Calculated properties

Within r2SCAN, Ru (#194) (in compression along [0001], other stresses relaxed) is found to have a stored elastic energy at 12% strain in compression of 407.7 meV/atom, a stored elastic energy at 14% strain in compression of 542.0 meV/atom, a stored elastic energy at 16% strain in compression of 684.7 meV/atom and a stored elastic energy at 18% strain in compression of 811.4 meV/atom.

Within HSE06 on r²SCAN geometries, an O atom (bonded to 5 Zn; 3.92 Å from the defect) at an O vacancy holding one H (charge -1; as H on metal; the missing O was bonded to 4 Zn; nearest metals Zn at 1.8 Å, Zn at 1.9 Å, Zn at 2.1 Å, Zn at 2.7 Å and Zn at 3.1 Å) in amorphous In-Zn oxide (In:Zn = 1:5) (remark: such values missed their lab check; a learned potential made the glass; it may ionize in a larger cell; metals trap two of the electrons, and in HSE06 such forms are almost never as stable as charge +1) is found to have a nuclear quadrupole coupling constant C_Q of ¹⁷O of -1.31 MHz.

Within PW6B95-D3(BJ)//ωB97X-D3(BJ), the protonolysis reaction MoOCl<sub>4</sub>(g) + H<sub>2</sub>O<sub>2</sub>(g) → MoO(OOH)Cl<sub>3</sub>(g) + HCl(g) (remark: the same calculation in ωB97M-V missed its lab check on activation energies) is found to have an activation enthalpy at 298 K relative to the separated reactants on the singlet surface of 24.8 kJ/mol.

Within r²SCAN ΔSCF on r²SCAN+rVV10 geometries, a C atom (bonded to H and 2 C; one of 3 alike) of intact adsorbed MgCp2 on amorphous InGaZnO<sub>4</sub> bearing 6.9 OH groups per square nanometer (coverage 0.86 per nm²) (remark: its lab check passed, but had no case like this; one small patch, and a learned potential made the glass; the surface is metastable, as it has a lower form; partly dissociated, with a bond stretched by over 18%; a bond of the surface opens) is found to have a C 1s BE (vs. E<sub>vac</sub> of the adsorbate-free surface, one-point calibration to experiment) of 288.64 eV.

Within r2SCAN, a Zn atom (with a share of the trapped electrons; neighbours O at 1.94, 1.98 and 2.00 Å; nearest metal Zn at 2.50 Å; 1.76 Å from the defect) at an O vacancy holding one H (charge -1; as H on metal; the missing O was bonded to 4 Zn; nearest metals Zn at 1.6 Å, Zn at 1.8 Å, Zn at 1.9 Å, Zn at 2.1 Å and Zn at 2.9 Å) in a-GaZnO (Ga:Zn = 1:2) (remark: a learned potential made the glass; it may ionize in a larger cell; metals trap two of the electrons, and in HSE06 such forms are almost never as stable as charge +1) is found to have a number of s electrons gained within the atom's sphere on introducing the defect of 0.07.

Within PBEsol, Heusler LiRhGa<sub>2</sub> (r2SCAN structure) is found to have a ρ₀λ product (constant mean free path approximation) of 7.98 ×10⁻¹⁶ Ω m².

The reaction O-[C3H9Si]* + HfCp2Me2 → O-Hf(C5H5)2Me* + [C3H9Si]Me (HfCp2Me2 = bis(cyclopentadienyl)dimethylhafnium) at a full inhibitor layer of (dimethylamino)trimethylsilane (bound by SiMe3(NMe2) + H* → SiC3H9* + C2H7N; 2.5 per nm²) on amorphous HfO<sub>2</sub> surface bearing 6.7 OH groups per nm² (1.19 nm² cell, gas at 10 Pa) was studied in transition-state theory on optB88-vdW//r²SCAN+rVV10 (remark: not checked against measurements; from a constrained structure, not a true saddle; one patch of a glass that a learned potential made; the final products' energy is unknown; with estimated vibrations), where its log10 of the site-normalised net rate (s⁻¹) at 150 °C, parallel reactions not considered equals -36.1, its log10 of the site-normalised net rate (s⁻¹) at 250 °C, parallel reactions not considered equals -29.7 and its log10 of the site-normalised net rate (s⁻¹) at 350 °C, parallel reactions not considered equals -25.3.

Within RPBE ΔSCF on r²SCAN+rVV10 geometries, a C atom (in C2H5Zn; bonded to 3 H and C) of reacted ZnEt2 (split into C2H5Zn (on W) and C2H5 (on W)) on pristine tungsten (110) substrate (coverage 0.88 per nm²) (remark: not checked against measurements; other products may be lower; a charge-transfer final state, so the main line may lie higher) is found to have a shift in carbon 1s binding energy from that of C bonded to 3 H and C in diethylzinc (DEZ) vapor, once the pre-adsorption surface work function is added of -1.28 eV.

Within r2SCAN, a Si substitutional on O in ferroelectric LiNbO<sub>3</sub> (#161) is found to have a Bader charge of the Si atom in charge state +6 of 3.32 e, a Bader charge of the Si atom in charge state +4 of 2.72 e, a Bader charge of the Si atom in charge state +2 of 2.03 e and a Bader charge of the Si atom in charge state 0 of 1.10 e.

Within r2SCAN, the (102)[010] symmetric tilt grain boundary in θ-CuAl2 (remark: not checked against measurements; may include another fault beside the boundary) is found to have a γ<sub>GB</sub> of 0.357 J/m² and an excess volume per area, ΔV/A of -0.06 Å.

Within CCSD(T)//ωB97X-D3(BJ), the gas-phase dissociation CH2NH2 → CH2=NH + H (parent molecule: aminomethyl radical) (remark: not checked against measurements) is found to have a BDE(0 K) of 1.54 eV.

wurtzite Al0.67Sc0.33N with P on 8.33% of the anion sites (stress-free, one quasi-random Al32Sc16P4N44 cell, lowest unconstrained path found for polarization reversal in 48 formula units) was studied in HSE06 on r²SCAN+rVV10 geometries, where its calculated band gap E<sub>g</sub> (at the transition state) equals 2.75 eV.

Within r²SCAN+rVV10//rev-vdW-DF2, Pd<sub>2</sub>Si (10-10) (#189) (outer planes as cut: Pd/Pd2Si/Pd/Si at depths of 0.0/1.5/3.0/3.4 Å) (remark: not checked against measurements) is found to have an E<sub>vac</sub> − E<sub>F</sub> of 4.33 eV. In the lab, Pd2Si (P-62m) shows a work function of 5.1 eV.

Within r²SCAN-D4//ωB97X-D3(BJ), the gas-phase dissociative ionization e⁻ + Ir(acac)(chd) → Ir(chd)⁺ + acac + 2 e⁻ (acac: acetylacetonato, chd: 1,3-cyclohexadiene) (remark: not checked against measurements) is found to have a thermodynamic energy threshold E<sub>thr</sub> at 0 K of 11.32 eV.

Within LAK on r²SCAN geometries, a Zn atom (bonded to 5 O at 1.99 to 2.17 Å) in amorphous In-Ga-Zn-O (In:Ga:Zn = 4:2:3) (defect-free, quenched sample 2) (remark: such values missed their lab check; a learned potential made the glass) is found to have a C_Q (e²qQ/h) of ⁶⁷Zn of 17.3 MHz.

layer-ordered Si-doped m-ZrO<sub>2</sub> (P21/c, 12.5% of cations, consecutive cation planes filled in turn normal to the polar phase's a direction) (stress-free, Zr28Si4O64 cell) was studied in HSE06 (remark: not checked against measurements), where its calculated band gap E<sub>g</sub> (counting any defect levels) equals 5.04 eV.

Within r2SCAN, GaN (#186) (wurtzite structure, in compression along [2-1-10], other stresses relaxed) is found to have a stored elastic energy at 12% strain in compression of 190.5 meV/atom and a stored elastic energy at 14% strain in compression of 269.2 meV/atom.

Within PBEsol on r²SCAN geometries, V occupying the Al site at the (110) glide plane, sheared to the top of the [001] slip barrier, in RuAl (#221) (remark: not checked against measurements; the reference site may not be converged; the straight path's top, though a path that relaxes sideways is lower) is found to have a ΔE<sub>seg</sub> (site adjacent to the fault plane, nearest position, negative = segregation favored) of 0.440 eV and a segregation energy at the lowest-energy site near the fault (negative = bound) of -0.006 eV.

Within r²SCAN+rVV10, a gain peak (mostly the Ge-H stretch of GeH bonded to three Ge) in the infrared difference spectrum (after less before, reacting groups only, field normal to the surface, 20 cm-1 line width) of the step Si2H6(g) → Si2H5* + H* (at neighbouring atoms of two dimers in one row (bare Ge and bare Ge)) on clean Ge(001)-(2×1) surface (2.6 nm² cell) (remark: the product may have lower forms) is found to have a harmonic vibrational frequency of 2025 1/cm.

A Zn atom (neighbours O at 1.95, 1.98 and 2.01 Å; nearest metal Zn at 2.88 Å; 1.91 Å from the defect) with the most spin in its sphere at an O vacancy (charge +1; the missing O was bonded to 4 Zn; nearest metals Zn at 1.9 Å, Zn at 2.1 Å, Zn at 2.3 Å, Zn at 2.4 Å and Zn at 3.4 Å) in a-InZnO (In:Zn = 1:3) was studied in LAK on r²SCAN geometries (remark: a learned potential made the glass; the structure isn't a minimum in HSE06; it may ionize in a larger cell; this form is never the stable one in HSE06), where its spin-up minus spin-down s-electron count in the atomic PAW sphere equals 0.062 electrons, its atomic p spin population (PAW sphere) equals 0.052 electrons and its l = 2 spin population in the atom's PAW augmentation sphere equals -0.004 electrons.

the gas-phase reaction NH3 + SiF(OSiH3)3 → HF + Si(NH2)(OSiH3)3 (second reactant: a molecular model of a fluoride; surface modeled: silica) was studied in ωB97M-V//ωB97X-D3(BJ) (remark: not checked against measurements), where its Δ<sub>r</sub>H(298 K) equals 81.4 kJ/mol, its reaction Gibbs energy Δ<sub>r</sub>G at 100 °C and 1 bar equals 79.1 kJ/mol, its reaction Gibbs energy Δ<sub>r</sub>G at 200 °C and 1 bar equals 78.2 kJ/mol, its reaction Gibbs energy Δ<sub>r</sub>G at 300 °C and 1 bar equals 77.1 kJ/mol and its reaction Gibbs energy Δ<sub>r</sub>G at 400 °C and 1 bar equals 75.8 kJ/mol.

Within HSE06 on r²SCAN+rVV10 geometries, scandium-doped GaN, hexagonal BN-like polymorph with planarity enforced, 8.33% cation-site doping (clamped to the wurtzite phase's (0001) plane at 0% biaxial strain, one quasi-random Ga44Sc4N48 cell) (remark: this method missed its lab check) is found to have a calculated band gap E<sub>g</sub> (counting any defect levels) of 3.27 eV.

Within LAK on r²SCAN geometries, an O atom (bonded to 3 In and 1 Zn at 1.98 to 2.47 Å) in a-InZnO (In:Zn = 2:1) (defect-free, quenched sample 2) (remark: such values missed their lab check; a learned potential made the glass) is found to have a nuclear quadrupole coupling constant C_Q of ¹⁷O of 0.98 MHz.

Within RPBE, sulfur grain-boundary diffusion along the CSL Σ5 (310)[001] symmetric tilt boundary in face-centred cubic silver (remark: the same calculation in r2SCAN missed its lab check; may depend on the cell's width) is found to have a S interstitial/interstitialcy migration energy, [1-30] direction of 0.62 eV.